compound  case  method  Fermi contact hyperfine coupling a<sub>iso</sub> of ¹⁷O [MHz]  ¹⁷O anisotropic HFCC A<sub>aniso</sub> (A∥ = A<sub>iso</sub> + 2A_aniso) [MHz]  e²qQ/h for ¹⁷O [MHz]  electric field gradient asymmetry parameter  net spin within the atom's Voronoi cell [electrons]  atomic s spin population ρ<sub>s</sub> (PAW sphere) [electrons]
alpha-quartz SiO<sub>2</sub>  point defect C<sub>i</sub>, charge -1, spin 1/2, about C1 symmetry, nucleus: O with 2 Si at 1.62 to 1.63 Å, 2.76 Å from the atom with the most spin  HSE06  -4.43  -2.19  -5.07  0.29  0.013  0.001